DFT results

r²SCAN gives Ca13 Ni2 Zn3 [Immm] (spin-restricted) a computed band gap E$_g$ of 0.00 eV. r2SCAN+rVV10 gives Sr2OIF [Cmme] a computed band gap E$_g$ of 3.48 eV.